compound  symmetry  case  functional  remark  result
Nb2W2S5TeSe2  Pm  -  DFT-LDA  doubtful: the average over energy may be far from the value at the Fermi level itself, and can even change the other way  average DOS within approximately ±0.4 eV of the Fermi level 0.348 states/eV per atom
MoNbS4  -  freestanding sheet  DFT-LDA  doubtful  average DOS within approximately ±0.4 eV of the Fermi level 0.468 states/eV per atom
VTeSe  -  freestanding sheet  LDA (VWN)  -  average DOS within approximately ±0.4 eV of the Fermi level 0.765 states/eV per atom; spin polarization ratio near the Fermi energy -6.66 %; largest atomic spin magnetic moment 0.469 μ_B
Sn3Ge5  Pmc21  As substituting for Ge (site 4 of 5), 10% As  r²SCAN  -  average DOS within approximately ±0.4 eV of the Fermi level 0.157 states/eV per atom
trigonal HfTaNbC3  P3m1  point defect H_{i}^0, supercell size: 24 atoms  r²SCAN  -  average DOS within approximately ±0.4 eV of the Fermi level 0.247 states/eV per atom
Hf3TaNb2N6  P3m1  Ti substituting for Hf (site 1 of 3), 1 in 12  DFT-LDA  -  average DOS within approximately ±0.4 eV of the Fermi level 0.302 states/eV per atom
monoclinic RuRhO4  P2_1/c  point defect As_{O} (next to 2 Rh and 1 Ru), As doping level: 12.5%  GGA-PBE  -  average DOS within approximately ±0.4 eV of the Fermi level 0.523 states/eV per atom
HfZrGe2S2  P4mm  neutral Hf vacancy, 24-atom cell  TPSS  -  average DOS within approximately ±0.4 eV of the Fermi level 0.213 states/eV per atom
D023 HfAl3  I4/mmm  point defect Zr_{Hf}, Zr doping level: 25%  GGA-PBEsol  -  average DOS within approximately ±0.4 eV of the Fermi level 0.300 states/eV per atom
tetragonal CsGaRe2O6  P4/mmm  -  WC  doubtful  average DOS within approximately ±0.4 eV of the Fermi level 0.505 states/eV per atom; spin polarization ratio near the Fermi energy -5.88 %; largest atomic spin magnetic moment 0.103 μ_B
trigonal PtSSe  P3m1  -  DFT-LDA  -  average DOS within approximately ±0.4 eV of the Fermi level 0.206 states/eV per atom
orthorhombic LiZrNbCu  Pmm2  point defect Zr_{Li}^0 (next to 2 Cu, 2 Li, 6 Nb and 1 Zr), supercell size: 32 atoms  r²SCAN  -  average DOS within approximately ±0.4 eV of the Fermi level 0.801 states/eV per atom